DFT results

crystal  space group  method  imaginary part of the dielectric constant due to interband transitions at 3 eV  imaginary part of the dielectric constant due to interband transitions at 5 eV
Ga1 Ta1 V2  P4/mmm, No. 123  r²SCAN  19  12
Ga2 Ir1 Rh1  Fm-3m, No. 225  r²SCAN  13  5.4